First-principles data

Compound	Symmetry	System	expt.	Functional	Remark	Result
ordered GaP0.8Sb0.2	Imm2, orthorhombic	-	-	PBEsol	doubtful	relative permittivity ε_r (electronic contribution, averaged over directions) 12.17; directionally averaged long-wavelength refractive index 3.489
Br2Cl3ILi6	P1, triclinic	-	-	PBEsol	-	relative permittivity ε_r (electronic contribution, averaged over directions) 2.817; directionally averaged long-wavelength refractive index 1.679
ClOTl3	C2/m, monoclinic	-	-	r2SCAN	doubtful	relative permittivity ε_r (electronic contribution, averaged over directions) 8.632; directionally averaged long-wavelength refractive index 2.938
AlCa2O6V	Fm-3m, cubic	-	-	N12	doubtful	relative permittivity ε_r (electronic contribution, averaged over directions) 6.508; directionally averaged long-wavelength refractive index 2.551
B3In2N5	I-4m2, tetragonal	2 GPa	-	PBEsol	doubtful: two programs disagree under PBEsol	relative permittivity ε_r (electronic contribution, averaged over directions) 8.147; directionally averaged long-wavelength refractive index 2.854
AgC2Na	P4/mmm, tetragonal	-	-	PBEsol	-	relative permittivity ε_r (electronic contribution, averaged over directions) 4.225; directionally averaged long-wavelength refractive index 2.055
K2ScTe4Y	P2/m, monoclinic	-	-	PBEsol	doubtful	relative permittivity ε_r (electronic contribution, averaged over directions) 7.660; directionally averaged long-wavelength refractive index 2.768
ordered SrTe0.4S0.4Se0.2	C2/m, monoclinic	-	-	r2SCAN	-	relative permittivity ε_r (electronic contribution, averaged over directions) 4.851; directionally averaged long-wavelength refractive index 2.203
Si2Se2SO	C2	-	-	PBEsol	-	relative permittivity ε_r (electronic contribution, averaged over directions) 5.228; directionally averaged long-wavelength refractive index 2.287
ordered Mg0.5Cd0.5S0.25Te0.75	Cm, monoclinic	1.5 GPa	-	r2SCAN+D3(BJ)-ATM	-	relative permittivity ε_r (electronic contribution, averaged over directions) 5.773; directionally averaged long-wavelength refractive index 2.403
AgI3Na2	Immm, orthorhombic	-	-	PBEsol	-	relative permittivity ε_r (electronic contribution, averaged over directions) 4.614; directionally averaged long-wavelength refractive index 2.148
AgAl3As2Te2	P-4m2	-	-	PBEsol	doubtful	relative permittivity ε_r (electronic contribution, averaged over directions) 9.756; average lattice thermal conductivity at 300 K 3.544 W/(m·K); c-axis phonon thermal conductivity κ_ph at T = 300 K 1.542 W/(m·K); Tr(κ_L)/3 at 300 K with zero isotopic mass variance 3.573 W/(m·K); directionally averaged long-wavelength refractive index 3.123
ilmenite-type LiNbO3	R-3	-	LiNbO3 (R3c): electronic permittivity = 4.5 (single crystal, at 1060 nm, square of refractive index at 1.06 um), refractive index = 2.2 (at 1550 nm), size of the birefringence = 0.0898 (single crystal, at 650 nm)	r2SCAN	-	relative permittivity ε_r (electronic contribution, averaged over directions) 4.153; directionally averaged long-wavelength refractive index 2.038; birefringence Δn (n_e − n_o) -0.388
Na2PRb	Fm-3m, cubic	-	-	PBEsol	doubtful	relative permittivity ε_r (electronic contribution, averaged over directions) 7.512; directionally averaged long-wavelength refractive index 2.741
BrCl4IRb2Se	I4mm, tetragonal	+0.75% shear, axes [100] and [001]	-	r2SCAN+D3(BJ)-ATM	-	relative permittivity ε_r (electronic contribution, averaged over directions) 3.837; directionally averaged long-wavelength refractive index 1.959
Cs4TeSeS4	Cm	-	-	N12	doubtful	relative permittivity ε_r (electronic contribution, averaged over directions) 4.253; directionally averaged long-wavelength refractive index 2.062
ordered Hf0.5Ti0.5O2	I-4m2, tetragonal	-	Hf0.5Ti0.5O2 (orthorhombic, Pbcn): refractive index = 2.2 (film, at 550 nm, annealed, XPS Hf:Ti 0.38:0.62)	PBEsol	-	relative permittivity ε_r (electronic contribution, averaged over directions) 5.421; directionally averaged long-wavelength refractive index 2.328; birefringence Δn (n_e − n_o) -0.143
ordered MgSi0.5Ge0.5P0.5Sb1.5	P1, triclinic	-	-	r2SCAN	doubtful	relative permittivity ε_r (electronic contribution, averaged over directions) 11.44; directionally averaged long-wavelength refractive index 3.382
Cd2Se4Sn	I-42m, tetragonal	-	-	PBEsol	doubtful	relative permittivity ε_r (electronic contribution, averaged over directions) 7.816; directionally averaged long-wavelength refractive index 2.796
Ba2SeH2	Fmmm	-	-	r2SCAN	-	relative permittivity ε_r (electronic contribution, averaged over directions) 4.706; directionally averaged long-wavelength refractive index 2.169
ordered K0.5Rb1.5PdH2	Amm2, orthorhombic	-	-	EV93	-	relative permittivity ε_r (electronic contribution, averaged over directions) 4.548; directionally averaged long-wavelength refractive index 2.132
ordered Mg2Si0.5Ge0.5O4	F-43m, cubic	-	-	LDA	-	relative permittivity ε_r (electronic contribution, averaged over directions) 3.182; directionally averaged long-wavelength refractive index 1.784; birefringence Δn (n_e − n_o) 0.000
HfMgO5Si	Cc, monoclinic	12 GPa	-	r2SCAN+D3(BJ)-ATM	-	relative permittivity ε_r (electronic contribution, averaged over directions) 3.261; directionally averaged long-wavelength refractive index 1.806
Ba2CaSnS4	P2/m	-	-	r2SCAN	-	relative permittivity ε_r (electronic contribution, averaged over directions) 5.942; directionally averaged long-wavelength refractive index 2.438